Simulation summary

At the transition-state theory on optB88-vdW//r2SCAN+rVV10 level, tetrakis(dimethylamido)molybdenum adsorbed on a full inhibitor layer of acetylacetone (enol) (bound by Hacac + OH* → C5H7O2* + H2O; 3.6 per nm²) on amorphous Al2O3 with 7.2 OH per nm² (1.11 nm² cell, gas at 10 Pa) (remark: not checked against measurements; one patch of a glass that a learned potential made; the slab has a lower form; with estimated vibrations) shows a log10 θeq of the intact molecule at 250 °C, neglecting reactions of -7.0.
According to transition-state theory on r2SCAN+rVV10, H2 adsorbed on methylated amorphous SiO2 (a model of SiOCH), with 2.8 Si-CH3 and 1.4 OH per nm², carrying the product of Ru(chd)(CO)3 → Ru(chd)(CO)2* + CO (1.45 nm² cell, gas at 10 Pa) (remark: not checked against measurements; one patch of a glass that a learned potential made; the slab may have a lower form) has a log10 θeq of the intact molecule at 250 °C, neglecting reactions of -7.1.
At the transition-state theory on rev-vdW-DF2//r2SCAN+rVV10 level, tetrakis(tert-butoxo)hafnium adsorbed on Ru(0001) (clean surface) (1.57 nm² supercell, gas pressure 10 Pa) (remark: this method missed its lab check on desorption) shows a log10 θeq of the intact molecule at 250 °C, neglecting reactions of 0.0.
According to transition-state theory on rev-vdW-DF2//r2SCAN+rVV10, MoO2Cl2 adsorbed on a full inhibitor layer of aniline (bound by aniline → C6H6N* + ½ H2; 2.0 per nm²) on W(110) (clean surface) (1.48 nm² supercell, gas pressure 10 Pa) (remark: not checked against measurements; with estimated vibrations) has a log10 θeq of the intact molecule at 400 °C, neglecting reactions of 0.0.
According to transition-state theory on r2SCAN+rVV10, MoO2Cl2 adsorbed on a full inhibitor layer of ethanol (bound by EtOH → C2H5O* + ½ H2; 6.7 per nm²) on pristine TiN(100) (1.78 nm² supercell, gas pressure 10 Pa) (remark: not checked against measurements; its electronic state is in doubt; the adsorbed precursor is ionized, so this holds only at about one per cell; with estimated vibrations) has a log10 θeq of the intact molecule at 400 °C, neglecting reactions of -8.3.
According to transition-state theory on rev-vdW-DF2//r2SCAN+rVV10, aniline adsorbed on aminated monoclinic HfO2(001), with 3.8 bridging NH2 and 3.8 bridging OH per nm² (1.06 nm² cell, gas at 10 Pa) (remark: not checked against measurements; the slab has a lower form) has a log10 θeq of the intact molecule at 250 °C, neglecting reactions of -6.7.
According to transition-state theory on ωB97M-V//r2SCAN+rVV10, tetrakis(tert-butoxo)hafnium adsorbed on a full inhibitor layer of butanal (bound by butanal → C4H8O*; 0.9 per nm²) on amorphous Si₃N₄ film surface with NH₂ and NH site densities of 4.3 and 4.3 nm⁻², respectively (1.16 nm² supercell, gas pressure 10 Pa) (remark: not checked against measurements; crowded by its periodic images; one patch of a glass that a learned potential made; the slab has a lower form; with estimated vibrations) has a log10 θeq of the intact molecule at 250 °C, neglecting reactions of -2.1.